First-principles data

MgZnGe [No. 194]; r2SCAN meta-GGA; G_VRH 22.53 GPa; isotropic Young's modulus in the Voigt–Reuss–Hill (VRH) scheme 60.28 GPa; elastic stiffness c11 150.4 GPa; elastic stiffness c12 79.41 GPa; elastic stiffness c13 22.10 GPa; elastic stiffness c33 73.07 GPa